Calculated properties

monoclinic Mg$_{3}$BiAs (#12) was studied in DFT-PBEsol (remark: doubtful: the cell and its end members may not have kept one structure), where its energy of mixing from Mg3Bi2 and Mg3As2 in the P-3m1 structure equals 35.89 meV/atom.